DFT results

According to r2SCAN, GeSi2N4 (space group P21/m) has a mean electron effective mass of 0.41 m_e.
At the PBEsol level, ordered Sn$_{0.25}$Ge$_{0.25}$Si$_{0.5}$O$_2$ (space group No. 143) shows a mean electron effective mass of 0.57 m_e.
At the PBE level, ordered ZnSe$_{0.5}$Te$_{0.5}$ (space group No. 6) (-2.25% biaxial strain in (001), no Poisson relaxation) shows a mean electron effective mass of 0.10 m_e.
At the PBE level, ordered In$_{0.25}$Al$_{0.75}$N (space group No. 156) (under 6 GPa pressure) shows a mean electron effective mass of 0.29 m_e.
At the PW91 level, an isolated sheet of GeBi$_2$Te$_4$ (uniaxially strained in-plane by +0.8%, normal to a shortest lattice vector) shows a mean electron effective mass of 0.11 m_e.
At the SCAN level, LiAsO$_2$ (space group No. 99) shows a mean electron effective mass of 0.40 m_e.
According to GLLB-SC, ZnPbO2 (space group P4mm) (-3% uniaxial strain along [100]) has a mean electron effective mass of 0.39 m_e.
At the PBEsol level, CaZn$_3$O$_4$ (space group No. 160) (under uniaxial strain of -3.6% in the [11$\bar{2}$0] direction, other dimensions fixed) shows a mean electron effective mass of 0.22 m_e.
According to PBE+D3(BJ), GaBNP (space group No. 187) (+0.5% biaxial strain parallel to (0001)) has a mean electron effective mass of 0.23 m_e.
According to PBEsol, Li$_4$HfCO$_6$ (space group No. 5) has a mean electron effective mass of 1.58 m_e.
At the LDA level, ordered CdGe$_{0.5}$Si$_{0.5}$O$_3$ (space group No. 146) shows a mean electron effective mass of 0.23 m_e.
According to PBE, LuAlO$_3$ (space group No. 155) has a mean electron effective mass of 0.39 m_e.
At the PBEsol level, an isolated sheet of PtS$_2$ (biaxial strain ε$_∥$ = +1%) (remark: doubtful: the k-points may have missed a band edge, or a crossing of bands) shows a mean electron effective mass of 0.36 m_e.
According to PBEsol, ordered Sc$_{0.5}$In$_{0.5}$N (space group No. 166) has a mean electron effective mass of 0.41 m_e.
At the WC level, double perovskite Ba$_2$ZnWO$_6$ (-1.2% strain applied along the [110] axis) (remark: doubtful) shows a mean electron effective mass of 1.41 m_e.
According to PBEsol, Ca2ZnO2Cl2 (space group I4/mmm) (remark: doubtful) has a mean electron effective mass of 0.77 m_e.